First-principles data

crystal & space group & system & theory & remark & relative energy vs. the run started from ferromagnetic order [meV per Fe atom] \\
\hline
BaCaFe$_2$O$_6$ & #123 & spins alternating (001) planes & RPBE & doubtful: it includes the strain energy of another functional's geometry & 33.41 \\
CsFe2SiAs & I4mm & spins alternating (100) planes & optB88-vdW & doubtful: it includes the strain energy of another functional's geometry & 17.04 \\
Fe3Sn & P63/mmc & no spin & PBEsol & doubtful & 410.2 \\
rhombohedral lanthanum iron oxide & - & spins alternating (0001) planes & WC & doubtful: it includes the strain energy of another functional's geometry & 41.89 \\
Fe$_3$TlSe$_3$ & #176 & no spin & optB86b-vdW & doubtful: it includes the strain energy of another functional's geometry & 172.6 \\
ZrFe$_4$Al$_8$ & #139 & spins alternating (110) planes & LAK & doubtful: it includes the strain energy of another functional's geometry & 10.80 \\
iron palladium & #166 & no spin & PBEsol & doubtful & 598.8 \\
bismuth iron oxide & #161 & no spin & PBE & doubtful: it includes the strain energy of another functional's geometry & 417.1 \\
C14 ScFe$_2$ & - & no spin & AM05 & doubtful: it includes the strain energy of another functional's geometry & 91.10 \\
Fe$_2$SiP & #26 & spins alternating (100) planes & r²SCAN & doubtful: it includes the strain energy of another functional's geometry & 77.54 \\
γ′-tetrairon mononitride & - & no spin & PW91 & doubtful: it includes the strain energy of another functional's geometry & 305.9 \\
Zr2Fe3Ge & P63/mmc & no spin & r²SCAN & doubtful: it includes the strain energy of another functional's geometry & 659.8 \\
Sr$_2$Fe$_2$O$_5$ & #123 & no spin & PBEsol & doubtful: it includes the strain energy of another functional's geometry & 919.3 \\
L12 Fe$_3$Ga & - & spins alternating (111) planes & LDA & doubtful: it includes the strain energy of another functional's geometry & 92.35 \\
ScBiFe$_2$O$_6$ & #146 & spins alternating (0001) planes & PBEsol & doubtful & -224.4 \\
FePd$_2$Pt & #69 & spins alternating (001) planes & r²SCAN & doubtful: it includes the strain energy of another functional's geometry & 43.77 \\
ferric niobate & #65 & no spin & LDA & - & -111.9 \\